First-principles data

At the SevenNet-0+D3(BJ) (machine-learned potential) level, Hf2S8SnZr (space group I-42m) (remark: without LO-TO splitting) shows a highest phonon wavenumber at q = 0 (without LO–TO splitting) of 349 cm⁻¹.

According to PET-OMat-S (machine-learned potential), CN2Ta2W (space group P-6m2) has a volume of 11 A^3/atom.

At the SevenNet-l3i5 (machine-learned potential) level, CdCl6Pt (space group R-3) (remark: without LO-TO splitting) shows a highest phonon wavenumber at q = 0 (without LO–TO splitting) of 323 cm⁻¹.

According to SevenNet-l3i5 (machine-learned potential), C2HfTa (space group P4/mmm) (on the lattice of TiTaC2) has an elastic constant C44 of 155.2 GPa, an isotropic Poisson ratio (VRH) of 0.283, an aggregate compressional wave velocity VP of 6.878 km s⁻¹, a polycrystalline shear wave velocity of 3.782 km s⁻¹ and a θD from elastic constants of 568.5 K.

According to DFT (PBE), a freestanding sheet of O2PbSn (+1% uniaxial strain in its plane, at right angles to a shortest lattice vector) has an EA of 2.2 eV.

According to PBEsol+D3, B2BaS4 (space group Cc) (+1.2% biaxial strain in the (100) plane) has a harmonic mean of the directional hole effective masses of 1.322 mₑ, a ΔE vs. the undeformed cell of 1.643 meV atom⁻¹ and a mean in-plane stress σ∥ (positive = tensile) of 1.039 GPa.

At the DFT (LDA) level, Bi2MgPb (space group P4/mmm) (-2.4% biaxial strain in the (001) plane) shows an electronic DOS in a window of about ±0.2 eV centered on the Fermi energy of 0.505 states/eV per atom, an average Fermi velocity of 9.849 10⁵ m/s and a mean in-plane stress σ∥ (positive = tensile) of -1.445 GPa.

According to rSCAN, BaO6Ru2Sr (space group Fm-3m) has a theoretical band gap Eg of 0.0 eV.